Computed values

compound	symmetry	case	theory	remark	result
rhombohedral Al7Mo6	R-3m, No. 166	-1% uniaxial deformation along [0001]	HSE06	-	DOS near EF (about ±0.4 eV) 0.426 states/eV per atom
Cu12Ga3Ge	Fmm2	-	MS1	-	DOS near EF (about ±0.4 eV) 0.296 states/eV per atom
Ni5Cu7	P3m1	at 1.5 GPa	SOGGA	-	DOS near EF (about ±0.4 eV) 0.937 states/eV per atom; spin polarization around the Fermi energy -34.10 %; maximum atom-resolved spin moment 0.457 μB
trigonal IrRu3	P3m1, No. 156	-3.6% (0001) biaxial strain, out-of-plane dimension fixed	r2SCAN	-	DOS near EF (about ±0.4 eV) 0.736 states/eV per atom; E_strained − E_unstrained 107.1 meV per atom; ⟨σ∥⟩ (tension positive) -38.46 GPa
tetragonal HfGeSe4	I41/a, No. 88	-	LDA	-	DOS near EF (about ±0.4 eV) 0.300 states/eV per atom
monoclinic Cu2GeTe3	Cm, No. 8	Cm atomic arrangement	r2SCAN	-	DOS near EF (about ±0.4 eV) 0.393 states/eV per atom; energy relative to the ordered Imm2 structure 47.15 meV per atom
triclinic ordered Ta1.5Nb0.5Ru	P1, No. 1	-	HSE06	doubtful: the cells may differ in a second way, such as a distortion that only some of them made, so their differences needn't come from the stated change	DOS near EF (about ±0.4 eV) 0.545 states/eV per atom
monoclinic AgCr3Se8	C2/m, No. 12	-	TASK	-	DOS near EF (about ±0.4 eV) 0.366 states/eV per atom; spin polarization around the Fermi energy 44.94 %; maximum atom-resolved spin moment 3.367 μB
trigonal Fe2RuSr3O9	P-3m1, No. 164	-	SCAN+rVV10	-	DOS near EF (about ±0.4 eV) 0.188 states/eV per atom; spin polarization around the Fermi energy -7.89 %; maximum atom-resolved spin moment 3.450 μB
tetragonal Ag5SbO4S	P4/nmm, No. 129	-	revTPSS	-	DOS near EF (about ±0.4 eV) 0.140 states/eV per atom
tetragonal NiFe2Hf3	P4/mmm, No. 123	-	HSE06	-	DOS near EF (about ±0.4 eV) 0.502 states/eV per atom
monoclinic Hf2Y4As5P	Cm, No. 8	-1.2% uniaxial deformation along [010]	r2SCAN	-	DOS near EF (about ±0.4 eV) 0.264 states/eV per atom; E_strained − E_unstrained 1.522 meV per atom; uniaxial tensile stress (negative in compression) -1.795 GPa
Sc6As4TeS	C2/m	-	HSE06	-	DOS near EF (about ±0.4 eV) 0.282 states/eV per atom
rhombohedral Co9MoTa2	R3m, No. 160	-	LDA	-	DOS near EF (about ±0.4 eV) 0.978 states/eV per atom
orthorhombic Ta3HfBe8	Fmmm, No. 69	-	r2SCAN	-	DOS near EF (about ±0.4 eV) 0.326 states/eV per atom; GH 145.3 GPa; aggregate Young's modulus Y (VRH) 337.3 GPa; Poisson's ratio (Voigt–Reuss–Hill average) 0.160; longitudinal acoustic velocity (polycrystalline average) 6.197 km s⁻¹; aggregate shear-wave velocity VS 3.941 km s⁻¹
orthorhombic Ga2Cu5ZnCa4	Amm2, No. 38	-	PBEsol	-	DOS near EF (about ±0.4 eV) 0.442 states/eV per atom
triclinic BiIn2Au8	P-1, No. 2	+1.6% (100) biaxial strain	LAK	-	DOS near EF (about ±0.4 eV) 0.306 states/eV per atom
monoclinic PtSnTi2S8	P2/m, No. 10	+1% (001) biaxial strain	GFN1-xTB (tight binding)	doubtful: it relaxed to a cell whose proportions differ from the given one's by over 8%	DOS near EF (about ±0.4 eV) 0.604 states/eV per atom; E_strained − E_unstrained 1.449 meV per atom; ⟨σ∥⟩ (tension positive) 1.192 GPa
hexagonal InCuAg	P-6m2, No. 187	-	r2SCAN+rVV10	-	DOS near EF (about ±0.4 eV) 0.226 states/eV per atom
orthorhombic CuNi2NbTi	Ama2, No. 40	-	r2SCAN+rVV10	-	DOS near EF (about ±0.4 eV) 0.793 states/eV per atom
monoclinic C6I2N4Te2	P21/c, No. 14	at 6 gigapascals	TASK	-	DOS near EF (about ±0.4 eV) 0.161 states/eV per atom
monoclinic In4Rh2YLa	C2/m, No. 12	at 4.5 gigapascals	optPBE-vdW	-	DOS near EF (about ±0.4 eV) 0.526 states/eV per atom
monoclinic AgLa4S7	C2/m, No. 12	-1.2% (010) biaxial strain	HSE06	doubtful: a missing or small moment may come from starting with too little spin, or none	DOS near EF (about ±0.4 eV) 0.034 states/eV per atom
hexagonal Al3Fe2Ce	P6/mmm, No. 191	-	LDA	-	DOS near EF (about ±0.4 eV) 1.715 states/eV per atom; maximum atom-resolved spin moment 1.260 μB
tetragonal CrCuBaAs2	I-4m2, No. 119	↑↑ spin arrangement	r2SCAN	-	DOS near EF (about ±0.4 eV) 0.384 states/eV per atom; spin polarization around the Fermi energy 95.50 %; maximum atom-resolved spin moment 3.072 μB
MnRuCoGa	R3m	-	r2SCAN	doubtful	DOS near EF (about ±0.4 eV) 0.546 states/eV per atom; maximum atom-resolved spin moment 3.372 μB
trigonal YSr2O3	P-3m1, No. 164	ordering with P3m1 symmetry, 33% of pairs unlike	PBEsol	-	DOS near EF (about ±0.4 eV) 0.225 states/eV per atom; relative energy vs. the P-3m1 ordering with 33% heteroatomic pairs 0.000 meV per atom
orthorhombic Al8Ni2Nb	Immm, No. 71	+4.5% (100) biaxial strain, out-of-plane dimension fixed	HSE06	-	DOS near EF (about ±0.4 eV) 0.242 states/eV per atom; E_strained − E_unstrained 46.06 meV per atom; ⟨σ∥⟩ (tension positive) 9.961 GPa
tetragonal Ni2Fe5Mn	P4/mmm, No. 123	-	r2SCAN	-	DOS near EF (about ±0.4 eV) 0.853 states/eV per atom; spin polarization around the Fermi energy -65.90 %; maximum atom-resolved spin moment 3.219 μB; energy relative to the ordered I4/mmm structure -1.979 meV per atom
Pt2Al	Pnma	+2.4% biaxial strain in the (010) plane	rSCAN	-	DOS near EF (about ±0.4 eV) 0.350 states/eV per atom
Ti4Mn2Rh4Au2Al3Ga	Fmm2	+1.5% uniaxial strain along [010]	HSE06	-	DOS near EF (about ±0.4 eV) 0.258 states/eV per atom
orthorhombic RhCoTiSi	Cmmm, No. 65	+2% (001) biaxial strain	r2SCAN+rVV10	-	DOS near EF (about ±0.4 eV) 0.583 states/eV per atom